First-principles data

Formula, Space group, Functional, Result
LaZnSi, Pmmm, r²SCAN, NN Si–Si separation 2.38 Å; closest Zn–Si contact distance 2.42 Å; closest La–Zn contact distance 3.26 Å
tetragonal Ca₂NiAsN, "P4/mmm, tetragonal", r²SCAN, closest Ni–N contact distance 1.74 Å; closest Ca–N contact distance 2.55 Å; closest Ca–As contact distance 3.09 Å
tetragonal Ba₄PtGa₄, "P4₂/nmc, tetragonal", r²SCAN, closest Pt–Ga contact distance 2.73 Å; closest Ba–Pt contact distance 2.99 Å
monoclinic Ba₄SrCa, "P2/m, monoclinic", r²SCAN, NN Ba–Ba separation 4.12 Å; closest Ba–Ca contact distance 4.22 Å; NN Sr–Sr separation 4.25 Å